{"compound": "monoclinic hafnium(IV) oxide", "system": "copper atom occupying a hafnium lattice site (Cu_{Hf}), spin-polarized, total moment 2 μB at charge state +1 and 1 μB at charge state 0", "method": "HISS", "remark": "the same atoms are lower as another defect; the spin is unsure; such values missed their lab check", "energy released on relaxing charge state +1 from the equilibrium geometry of charge state 0 to its own [eV]": 1.18, "Huang–Rhys factor S for relaxation in charge state +1 from the geometry of charge state 0": 39, "ħω_eff, charge state q = +1, along the +1/0 configuration coordinate [meV]": 25, "energy released on relaxing charge state 0 from the equilibrium geometry of charge state +1 to its own [eV]": 1.17, "Huang–Rhys factor S for relaxation in charge state 0 from the geometry of charge state +1": 35, "ħω_eff, charge state q = 0, along the +1/0 configuration coordinate [meV]": 28}
{"compound": "Si (elemental silicon)", "system": "platinum–tin defect pair (Pt_{Si}–Sn_{Si}), spin-polarized, total moment 0 μB at charge state +2 and 1 μB at charge state +1", "method": "HISS", "remark": "such values missed their lab check", "energy released on relaxing charge state +2 from the equilibrium geometry of charge state +1 to its own [eV]": 0.15, "Huang–Rhys factor S for relaxation in charge state +2 from the geometry of charge state +1": 11, "ħω_eff, charge state q = +2, along the +2/+1 configuration coordinate [meV]": 14, "energy released on relaxing charge state +1 from the equilibrium geometry of charge state +2 to its own [eV]": 0.17, "Huang–Rhys factor S for relaxation in charge state +1 from the geometry of charge state +2": 12, "ħω_eff, charge state q = +1, along the +2/+1 configuration coordinate [meV]": 14}
{"compound": "wurtzite GaN", "space_group": "P63mc", "system": "Ge on N's site, net spin 3 μB at charge +2 and 2 μB at charge +1, in a metastable form at charge +1", "method": "DD-r²SCAN", "remark": "such values missed their lab check", "energy released on relaxing charge state +2 from the equilibrium geometry of charge state +1 to its own [eV]": 0.53, "Huang–Rhys factor S for relaxation in charge state +2 from the geometry of charge state +1": 14, "ħω_eff, charge state q = +2, along the +2/+1 configuration coordinate [meV]": 32, "energy released on relaxing charge state +1 from the equilibrium geometry of charge state +2 to its own [eV]": 0.58, "Huang–Rhys factor S for relaxation in charge state +1 from the geometry of charge state +2": 14, "ħω_eff, charge state q = +1, along the +2/+1 configuration coordinate [meV]": 35}
{"compound": "4H-carborundum", "system": "cobalt atom occupying a silicon lattice site (Co_{Si}), hexagonal Si site, spin moment 3 μB in charge state 0 and 4 μB in charge state -1, metastable in charge state 0", "method": "r²SCAN", "remark": "the spin is unsure; a lower electronic state was found; such values missed their lab check", "energy released on relaxing charge state 0 from the equilibrium geometry of charge state -1 to its own [eV]": 0.27, "Huang–Rhys factor S for relaxation in charge state 0 from the geometry of charge state -1": 4.0, "ħω_eff, charge state q = 0, along the 0/-1 configuration coordinate [meV]": 55, "energy released on relaxing charge state -1 from the equilibrium geometry of charge state 0 to its own [eV]": 0.30, "Huang–Rhys factor S for relaxation in charge state -1 from the geometry of charge state 0": 4.3, "ħω_eff, charge state q = -1, along the 0/-1 configuration coordinate [meV]": 60}
{"compound": "beta-Si3N4", "space_group": "P63/m", "system": "vacancy of Si, net spin 0 μB at charge -2 and 1 μB at charge -3", "method": "r²SCAN", "remark": "a lower electronic state was found; such values missed their lab check", "energy released on relaxing charge state -2 from the equilibrium geometry of charge state -3 to its own [eV]": 1.46, "energy released on relaxing charge state -3 from the equilibrium geometry of charge state -2 to its own [eV]": 3.13}
{"compound": "α-quartz SiO2", "space_group": "P3221", "system": "As on O's site, net spin 0 μB at charge +1 and 1 μB at charge 0", "method": "HISS", "remark": "the spin is unsure; a lower state was found; such values missed their lab check", "energy released on relaxing charge state +1 from the equilibrium geometry of charge state 0 to its own [eV]": 1.00, "Huang–Rhys factor S for relaxation in charge state +1 from the geometry of charge state 0": 34, "ħω_eff, charge state q = +1, along the +1/0 configuration coordinate [meV]": 21, "energy released on relaxing charge state 0 from the equilibrium geometry of charge state +1 to its own [eV]": 1.16, "Huang–Rhys factor S for relaxation in charge state 0 from the geometry of charge state +1": 39, "ħω_eff, charge state q = 0, along the +1/0 configuration coordinate [meV]": 23}
{"compound": "InGaZnO4 (indium gallium zinc oxide)", "space_group": "P2/m, monoclinic", "system": "gold atom occupying a gallium lattice site (Au_{Ga}), cation-ordered cell, M = 0 μB at charge 0, M = 1 μB at charge -1", "method": "r²SCAN", "remark": "from an extrapolated curve; such values missed their lab check", "energy released on relaxing charge state -1 from the equilibrium geometry of charge state 0 to its own [eV]": 1.17, "Huang–Rhys factor S for relaxation in charge state -1 from the geometry of charge state 0": 64}